First-principles data

We ran r²SCAN+rVV10 on one H2O molecule in Ga2O3 glass (static, min.-energy site, 1 cell, d(center–nearest atom) = 2.24 Å in pristine glass, min. contact d(H···O) = 1.45 Å) (remark: a learned potential made the glass; bonds of the glass change; for the intact gas, which may also react with the glass; a lower site may be missing) and found that its 7th highest harmonic frequency of the guest (host atoms fixed) is 530 cm-1, its 8th highest harmonic frequency of the guest (host atoms fixed) is 430 cm-1 and its 9th highest harmonic frequency of the guest (host atoms fixed) is 230 cm-1.